formula  space group  case  method  remark  result
U2NiC3(001)  Pnma, #62  -  r²SCAN  on (001), next to U  transition-state energy E_TS for dissociative adsorption of H2 (r²SCAN) -0.13 eV
beta-distrontium silicate  P2_1/c, #14  atoms: as cut  G0W0@r²SCAN  -  theoretical G0W0 band gap 7.59 eV
PdHg  P2_13, #198  -  r²SCAN  -  magnetic moment 0.00 μB per atom
Cd4ZnS5  R3m, #160  Cu-for-Zn substitution  r²SCAN, against HSE06's band edges  -  acceptor level above the VBM 1.46 eV; distance of the deepest charge transition level from the closer band edge 0.74 eV; defect PL peak position 0.55 eV; defect capture barrier E_b (classical) 0.39 eV